DFT results

HSE06 predicts that NaTlWCl6 in P-31c has a calculated band gap of 1.38 eV.

r²SCAN+rVV10 shifted to the HSE06 gap predicts that C23H30O9 in P1 has a refractive index at long wavelengths of 1.62, an electronic permittivity of 2.64, a refractive index at 589 nm of 1.65, a birefringence at long wavelengths of 0.056, a birefringence at 589 nm of 0.064 and a Abbe number of 39.

r²SCAN+rVV10 gives AuSbSe in C2/c an electron density of states mass of 0.80 m_e, an effective density of conduction states at 300 K of 1.8e+19 per cm³, a distance to the next conduction band of 0.34 eV, a hole mass of 0.35 m_e, a hole density of states mass of 0.71 m_e and an effective density of valence states at 300 K of 1.5e+19 per cm³.

r²SCAN+rVV10 predicts that YCuSnSe3 in P2_1/m has a volume of 24.2 Å³ per atom.

r2SCAN predicts that Sr2Pt3 in Immm has a permittivity at 633 nm (ε1) of -0.87 and a permittivity at 633 nm (ε2) of 10.

r²SCAN+rVV10 predicts that Th4SiPTe2 in P2/m has an electrons per atom (filled shells, Th 6d) of 2.8, an electrons per atom (filled shells, Th 5f) of 0.5, a band centre from the Fermi level (filled shells, Th 5f) of -1.96 eV, an electrons per atom (filled shells, Si 3p) of 2.8, a band centre from the Fermi level (filled shells, Si 3p) of -2.21 eV and an electrons per atom (filled shells, P 3p) of 3.5.

r²SCAN+rVV10 predicts that TlLa5Te4 in I4/m has a mean Bader charge (Tl) of -1.83 e, a mean Bader charge (La) of 1.51 e and a mean Bader charge (Te) of -1.43 e.

r²SCAN + SOC predicts that C7H8N2OS2 in P-1 has a r2SCAN gap with the coupling of 1.96 eV.

r²SCAN+U predicts that La3Ti2O7 in Fmmm has an electrons per atom (filled shells, O 2p) of 4.9 and a band centre from the Fermi level (filled shells, O 2p) of -6.10 eV.

r²SCAN+rVV10 predicts that K2BaNpTe4 in P2/m has a volume of 39.3 Å³ per atom.

r²SCAN+rVV10 shifted to the HSE06 gap gives Cs2BeTe2 in Ibam an onset of direct absorption at 1 per μm of 3.40 eV, a calculated onset above band gap of 0.14 eV, an onset of direct absorption at 10 per μm of 3.81 eV, a direct absorption at 589 nm of 0.00 per μm and an efficiency of an ideal solar cell 0.5 μm thick by direct absorption of 1.6 %.

HSE06 predicts that UMo2O8 in Pban has a calculated least direct gap of 1.36 eV.

r2SCAN predicts that Ca2ZnGa6 in C2/m has a unscreened plasma energy of free electrons of 5.53 eV, a least unscreened plasma energy over polarisations of 4.69 eV, a lowest plasmon of 13.18 eV, a plasmonic quality −ε1/ε2 at 633 nm of 0.43, a sunlight absorbed by an opaque piece of 30 % and a daylight through a 10 nm film of 17 %.

r²SCAN+rVV10 predicts that Al2Se2IBr in Cm has a mean Bader charge (Al) of 2.24 e, a mean Bader charge (Se) of -1.48 e, a mean Bader charge (I) of -0.72 e and a mean Bader charge (Br) of -0.79 e.

r2SCAN predicts that Zr2RuPtBi2 in I-42d has an energy above hull of 0.0 meV/atom, a cohesive energy of 5.38 eV/atom, a density of 11.08 g/cm³ and a formation energy with spin-orbit coupling of -0.670 eV/atom.

r2SCAN predicts that YFe4Si6 in I-42m has a volume of 13.7 Å³ per atom.

r2SCAN predicts that K4Ac3BiO8 in R-3m has an energy above hull of 53 meV/atom, a cohesive energy of 4.87 eV/atom, a density of 6.28 g/cm³ and a formation energy with spin-orbit coupling of -2.402 eV/atom.

r²SCAN+rVV10 gives C14H15BrN2O in P-1 a mean Bader charge (C) of 0.22 e, a mean Bader charge (H) of 0.04 e, a mean Bader charge (O) of -1.23 e, a mean Bader charge (N) of -1.28 e and a mean Bader charge (Br) of 0.00 e.

r2SCAN gives Sr5Ga2Sn5 in C2/m a mean Bader charge (Sr) of 1.36 e, a mean Bader charge (Ga) of -0.56 e and a mean Bader charge (Sn) of -1.14 e.

r2SCAN predicts that Zn6Al in P4/nbm has a states at the Fermi level per eV per atom of its element (Zn 3d) of 0.006 and a states at the Fermi level per eV per atom of its element (Al 3p) of 0.34.

r²SCAN+rVV10 gives Rb2HgO in Cm a hole mass (along b) of 0.96 m_e, a hole mass (along c) of 2.0 m_e and a hole mass (normal to the bc plane) of 16 m_e.

r²SCAN+rVV10 shifted to the HSE06 gap gives C9H14Cl4 in P-1 a refractive index at 589 nm (along b) of 1.66, a refractive index at 589 nm (along c) of 1.70 and a refractive index at 589 nm (perpendicular to the bc plane) of 1.74.

r²SCAN shifted to the HSE06 gap gives RbLiSeO3·2H2O in P1 a refractive index at 589 nm (at 28° from a) of 1.56, a refractive index at 589 nm (at 15° from c) of 1.62 and a refractive index at 589 nm (at 15° from b) of 1.63.

r²SCAN+rVV10 predicts that OsC4O4Cl2 in C2/c has a distance to the next valence band of 0.00 eV.